PBEsol run on WVN2 (P-6) finished: room-temperature resistivity = 12.1 uOhm cm
r2SCAN run on HfIn3N4 (Pm-3m), -0.8% biaxial strain in the (110) plane finished: DOS near E_F (about ±0.2 eV) = 0.263 states/eV per atom, ΔE vs. the undeformed cell = 1.400 meV atom⁻¹, average in-plane normal stress (+ tensile, − compressive) = -2.208 GPa
r2SCAN run on Cd4SSeTe2 (P-42m), +2.25% shear strain between [001] and [100] (remark: without LO-TO splitting) finished: highest-frequency Γ mode without LO–TO splitting = 239 cm⁻¹
r2SCAN+rVV10 run on tetragonal Hg4S2SeTe (I-42m) finished: enthalpy of formation = -0.21 eV per atom
HSE06+D3(BJ) run on GaAsSiTe (P3m1) finished: enthalpy of formation = -0.15 eV per atom
PBEsol+D3(BJ) run on monoclinic Cu2GeSTe2 (Cm) finished: DOS near E_F (about ±0.4 eV) = 0.312 states/eV per atom
r2SCAN run on Mg2HfZrN4 (P2/m), +3.6% biaxial strain in the (010) plane finished: average volume per atom = 12.0 A^3/atom
PBEsol run on hexagonal NbIrCo (P6_3/mmc) (remark: without LO-TO splitting) finished: highest-frequency Γ mode without LO–TO splitting = 255 cm⁻¹
PBEsol run on rhombohedral InPbSb2 (R-3m) finished: bulk elastic modulus = 54 GPa
SevenNet-0 (machine-learned potential) run on tetragonal Co2B (I4/mcm) finished: enthalpy of formation = -0.27 eV per atom
r2SCAN run on cubic Ba2AuBi (Fm-3m) finished: bulk elastic modulus = 33 GPa
PBEsol run on monoclinic Au2HgSiS3Te (Cm) (remark: without LO-TO splitting) finished: highest-frequency Γ mode without LO–TO splitting = 495 cm⁻¹
vdW-DF-cx run on rhombohedral Zr3N2 (R-3m) (remark: doubtful: the average over energy may be far from the value at the Fermi level itself, and can even change the other way) finished: DOS near E_F (about ±0.2 eV) = 0.522 states/eV per atom
LDA run on orthorhombic Mo2RhNi (Pmmm) finished: DOS near E_F (about ±0.2 eV) = 0.764 states/eV per atom, Fermi velocity averaged over the Fermi surface = 3.620 10⁵ m/s, isotropic shear modulus μ (Hill approximation) = 136.1 GPa, Hill-averaged Young's modulus = 353.7 GPa, Poisson's ratio (Hill) = 0.299, isotropic aggregate V_P = 6.548 km s⁻¹
HSE06 run on AlPTeSe3 (P1) (remark: doubtful) finished: hole eff. mass (directional harmonic avg.) = 0.765 mₑ
r2SCAN+D3(BJ) run on InGa7Se6S2 (P3m1) finished: a-axis length = 3.742 Å, c = 32.12 Å, D_calc = 4.863 g/cm3, mean nearest-neighbor separation = 2.445 Å, shortest bond length from Ga to its first coordination sphere = 2.376 Å, first-shell Ga bond distance (max.) = 2.606 Å